junction formed by annealing 18 nm of Si containing 6×10²⁰ cm⁻³ P over a background doping of 1×10¹⁸ cm⁻³ B for 0.002 s at 1250 °C by r2SCAN solubility by mass action in a pair-diffusion simulation => electrically active surface concentration 33.1 10¹⁹ cm⁻³